{"compound": "P on the Ni site at the (110) twin boundary in MnP-type NiSi", "system": "number of solute atoms per unit GB area = 1.47 nm⁻²", "method": "r²SCAN", "remark": "not checked against measurements", "segregation energy relative to the equivalent site in bulk NiSi (negative if bound), most stable site [eV]": -0.61}